formula, space group, method, result
Y5TiN6, "C2/m, no. 12", r2SCAN meta-GGA, colour CIELAB (L*) 58; colour CIELAB (a*) -8; colour CIELAB (b*) -4; colour CIELAB (C*) 9
Au4AtCl3, "Cmm2, no. 35", r2SCAN+rVV10, energy above hull 50 meV/atom; density 8.64 g/cm³; formation energy with spin-orbit coupling -0.157 eV/atom
PbTcO4, "P21/c, no. 14", r2SCAN meta-GGA, states at the Fermi level 0.14 per eV per atom
ScHfCoSi2, C2/m, r2SCAN meta-GGA, "electrons per atom (filled shells, Si 3p) 3.1; band centre from the Fermi level (filled shells, Si 3p) -3.41 eV"